non-polar orthorhombic (Pbcn) Hf0.5Zr0.5O2 with Lu on 12.5% of the cation sites and Nb on 12.5% of the cation sites (stress-free, one quasi-random Hf12Zr12Lu4Nb4O64 cell) was studied in r2SCAN+rVV10, where its effective coordination number of Nb equals 5.5, its mean bond length of Nb equals 1.976 Å, its effective coordination number of O equals 2.8 and its mean bond length of O equals 2.077 Å.
Within r2SCAN+rVV10, 3-hexyne adsorbed on bare Cu(111) (0.88 nm² cell) is found to have a shortest distance from the molecule's C to the surface's Cu of 2.06 Å, an elongation of the molecule's most stretched C-C bond on adsorption of 14 % and a net Bader charge of the adsorbed molecule of -0.64 e.
Within DLPNO-CCSD(T)/CBS//B3LYP-D4 plus ωB97M-V/SMD solvation, Si–O bond cleavage in Si(OH)F2-OSiH3 (a cluster model of SiO2) by HF2⁻ in aqueous solution (plus 2 explicit H2O, etchant conc. 1 M, proceeding associatively on a path other than the lowest found) (remark: this method missed its lab check) is found to have a Gibbs energy barrier at 25 °C (largest rise from the reactants or any minimum reached first) of 46.0 kJ/mol.
Within harmonic transition-state theory on optB88-vdW//rev-vdW-DF2, the reaction Cu(hfac)2* → Cu(hfac)* + hfac* on Al-terminated θ-CuAl2(001) precovered with 0.5 hfac per nm² (1.83 nm² cell, hfac: hexafluoroacetylacetonate) (remark: the same calculation in rev-vdW-DF2 missed its lab check on clean surfaces' barriers; an adsorbed state may be short-lived; it may split as it lands; the surface itself rearranges; no saddle was found on the path; may be too fast, as any rise to the separated fragments isn't counted) is found to have a log10 of the forward rate constant in s⁻¹ (200 °C) of 13.0, a log10 of the forward rate constant in s⁻¹ (300 °C) of 13.1 and a log10 of the forward rate constant in s⁻¹ (400 °C) of 13.1.
Within r2SCAN + T-matrix and Boltzmann transport, a Pt substitutional in diamond-cubic Ge (space group Fd-3m) (zero net charge) (remark: this method missed its lab check; rough, as its electronic state depends on the k-points) is found to have a threshold defect concentration (lowering the lattice thermal conductivity at 300 K by 10%) of 6.7e+17 cm⁻³ and a threshold defect concentration (lowering the lattice thermal conductivity at 300 K by 50%) of 2.4e+19 cm⁻³.
Within LAK + Boltzmann transport with a constant mean free path, Y3Ge5 (space group Fdd2) (r2SCAN structure, axes a < c < b) (remark: not checked against measurements) is found to have a transverse orbital magnetoresistance Δρ/ρ (averaged over three axes, with field times mean free path at 100 T nm) of 3.6 %, a transverse orbital magnetoresistance Δρ/ρ (averaged over three axes, with field times mean free path at 1000 T nm) of 71 %, a longitudinal orbital magnetoresistance Δρ/ρ (averaged over three axes, with field times mean free path at 100 T nm) of 1.2 % and a longitudinal orbital magnetoresistance Δρ/ρ (averaged over three axes, with field times mean free path at 1000 T nm) of 17 %.
Within optB88-vdW//rev-vdW-DF2, the reaction Ru(Me-amd)2* + H* → Ru(Me-amd)* + HMe-amd* on Ru(10-15) (HMe-amd: N,N'-dimethylacetamidine, Me-amd: N,N'-dimethylacetamidinate) (remark: this method puts whole depositions too far uphill) is found to have a reaction energy (each species adsorbed separately) of 0.03 eV.
Within rev-vdW-DF2//r2SCAN+rVV10, adsorbed H2Se on β-Si3N4(0001) with surface densities of 6.0 nm⁻² NH2 and 6.0 nm⁻² NH (molecular adsorbate, areal density 0.67 nm⁻²) (remark: not checked against measurements; at best metastable, as a reacted form is lower in r2SCAN+rVV10) is found to have an adsorption energy (negative if bound) of -0.28 eV.
Within PBEsol (partly with r2SCAN force constants) + T-matrix and Boltzmann transport, a Nb-for-Si substitution in 4H-SiC (4H, Si(k) site, q = +1, defect concentration 1×10²⁰ cm⁻³, T = 300 K, RTA, free-carrier scattering neglected) (remark: the same calculation in r2SCAN missed its lab check on dopants that give free carriers; the defect's scattering is probably a little low; from a small supercell, whose images affect the defect strongly) is found to have a phonon frequency (below which 50% of the heat is carried) of 2.6 THz and a phonon mean free path (below which 50% of the heat is carried) of 1400 nm.
Within B3LYP-D4/C-PCM, the first transition state in the aqueous cleavage of the Si-O bond of Si(NHSiH3)2(OH)-OSiH3 (a cluster model of silicon oxynitride) by water (helped by H3PO4) (3 further explicit waters, etchant at 1 mol/L, associative path; at this point: Si-O forms) is found to have a Si-O distance (bond to the leaving group) of 1.606 Å, a magnitude of the imaginary frequency of 61 cm-1, a Si-O distance (forming bond) of 2.706 Å and an angle between the forming bond and the bond to the leaving group of 77 degrees.
substitutional Zn on the Mo site at the (112)[1-10] symmetric tilt grain boundary of C11b MoSi2 (solute coverage 2.44 atoms/nm²) was studied in PBEsol + Landauer transport (remark: the same calculation in r2SCAN missed its lab check on pure metals' clean boundaries; may not be converged; sensitive to the cell, as the crystal has few channels), where its specific resistance added to the clean boundary's equals -5.7 fΩ m², its specific resistance equals 8.04 fΩ m², its mean electron reflection probability equals 53.7 % and its Landauer conductance per area equals 0.06680 ×10¹⁵ S/m².
Within ωB97X-D3(BJ), the transition-state structure for vapor-phase formation of Si(CH3)3(OSiH2OSiH2Cl) from SiCl(CH3)3 and cyclo-(OSiH2OSiH2) (singlet path; second reactant: a molecular model of a siloxane ring of two Si; surface modeled: silica) is found to have a Si-Cl distance (breaking bond) of 2.37 Å, a Si-Cl Mayer bond order (breaking bond) of 0.64, a Si-O distance (breaking bond) of 1.74 Å, a Si-O Mayer bond order (breaking bond) of 0.79, a Si-O distance (forming bond) of 1.97 Å and a Si-O Mayer bond order (forming bond) of 0.51.
An O atom (bonded to 3 Ga; 3.23 Å from the defect) at interstitial H (charge +1; as a hydroxyl; nearest metals Ga at 2.5 Å, Ga at 2.5 Å, Zn at 2.6 Å, Zn at 2.9 Å and Ga at 3.1 Å) in amorphous GaZnO_x (Ga/Zn = 5/1) was studied in r²SCAN (remark: not checked against measurements; a learned potential made the glass; without the cell's charged background, about 0.2 eV higher per unit of positive charge; with the core hole its sign may differ), where its initial-state O 1s binding-energy shift (relative to its element's mean in the defect-free film) equals 0.24 eV and its initial-state O 1s binding-energy shift (relative to the same atom without the defect) equals 0.10 eV.
the gas-phase dissociative electron attachment e⁻ + GaH2(NH2) → GaH(NH2) + H⁻ was studied in CCSD(T)//ωB97X-D3(BJ) (remark: not checked against measurements), where its thermochemical threshold energy at 0 K equals 2.78 eV.
Within rev-vdW-DF2, the band of the rock of SiH2 bonded to Cl and Si (mixed with the motion of the slab's own bonds; one mode per cell) at the reacting site after the step SiH2Cl2(g) → SiH2Cl* + Cl* (at an adatom and the nearest rest atom (bare Si and bare Si)) on clean Si(111)-2×2 with adatoms (supercell cross-section 1.5 nm²) (remark: the product may have lower forms) is found to have a harmonic wavenumber of 465 cm-1.
the He–Zr pair (neutral atoms, isolated) (lowest state found, E(AB) − E(A) − E(B)) was studied in scalar-relativistic Hartree-Fock (remark: not checked against measurements), where its interaction energy (1.3 Å apart) equals 6.585 eV, its interaction energy (1.4 Å apart) equals 4.278 eV, its interaction energy (1.5 Å apart) equals 2.762 eV, its interaction energy (1.6 Å apart) equals 1.782 eV, its interaction energy (1.8 Å apart) equals 0.773 eV and its interaction energy (2 Å apart) equals 0.388 eV.
The reaction O-[C3H9Si]* + GaCl3 → O-GaCl2* + [C3H9Si]Cl at a full inhibitor layer of (dimethylamino)trimethylsilane (bound by SiMe3(NMe2) + H* → SiC3H9* + C2H7N; 2.7 per nm²), less one molecule per cell, on amorphous Al2O3 with 7.2 OH per nm² (1.11 nm² cell, gas at 10 Pa) was studied in transition-state theory on HSE06-D3(BJ)//r2SCAN+rVV10 (remark: not checked against measurements; one patch of a glass that a learned potential made; the slab has a lower form; with estimated vibrations), where its log10 of the net rate per site in s⁻¹, ignoring competing reactions (150 °C) equals -12.1, its log10 of the net rate per site in s⁻¹, ignoring competing reactions (250 °C) equals -7.3 and its log10 of the net rate per site in s⁻¹, ignoring competing reactions (350 °C) equals -4.0.
Within RPBE + transition-state theory with a kT/h prefactor, a near-interface N dangling bond back-bonded to two Si for Si3N4 on Si(001) (3.1 Å into the amorphous Si3N4 from interface 1, total charge 0, reaction: N• + H2 → N-H + H) (remark: one path at one site in one model; the products have a lower arrangement; not checked against measurements) is found to have a log10 of the zero-point-corrected reverse rate per second (at 125 °C) of 9.8 and a log10 of the zero-point-corrected reverse rate per second (at 400 °C) of 11.3.
Within DD-r2SCAN, the As-vacancy pair (As_Si–V_O) in low quartz (SiO2) (overall spin moment 1 μB when the defect charge is +2, 0 μB when it is +1, metastable arrangement when it is +1) (remark: it has rearranged away from the named sites; an unsure charge correction) is found to have a mass-weighted displacement ΔQ between the charge states (+2/+1) of 2.84 amu^½ Å and a largest displacement of an atom between the charge states (+2/+1) of 0.18 Å.
Within PBE0-D3(BJ)/SMD//B3LYP-D4, ethylenediamine-mediated hydrolysis of the Si–O linkage in the SiO2 model compound Si(OH)3-OSiH3 under aqueous conditions (plus 3 explicit H2O, etchant conc. 1 M, proceeding associatively on a path other than the lowest found) (remark: this method missed its lab check) is found to have a Gibbs energy barrier at 25 °C (largest rise from the reactants or any minimum reached first) of 57.7 kJ/mol.
The C-Ta pair (C_O–Ta_Hf) in baddeleyite-type HfO2 (charge -1, at a 4-fold site of O, C1 symmetry, local vibrational mode: the only one, mainly a stretch of Ta-C) was studied in PBEsol at r2SCAN's lattice (remark: its lab check passed, but had no case like this), where its harmonic wavenumber equals 890 cm-1.
The reaction MoCp2H2 → MoH(C5H5)2* + H* (MoCp2H2 = bis(cyclopentadienyl)dihydridomolybdenum) at a full inhibitor layer of butanethiol (bound by BuSH → C4H9S* + ½ H2; 5.9 per nm²), less one molecule per cell, on bare molybdenum(110) (simulation cell cross-section 1.54 nm²) was studied in optB88-vdW//r2SCAN+rVV10 (remark: not checked against measurements; the inhibitors move aside, over an unknown barrier), where its reaction energy (from the separated reactants to the adsorbed products) equals 0.18 eV.
gas-phase negative ion formation via e⁻ + SiI2 → SiI + I⁻ was studied in CCSD(T)//ωB97X-D3(BJ) (remark: not checked against measurements), where its thermochemical threshold energy at 0 K equals -0.19 eV.
GaN (wurtzite), Lu content 50% of cation sites (zero stress, one Ga24Lu24N48 special quasirandom structure (SQS)) was studied in r2SCAN+rVV10, where its effective coordination number of Ga equals 3.9, its mean bond length of Ga equals 1.977 Å, its effective coordination number of Lu equals 4.0, its mean bond length of Lu equals 2.185 Å, its effective coordination number of N equals 3.7 and its mean bond length of N equals 2.056 Å.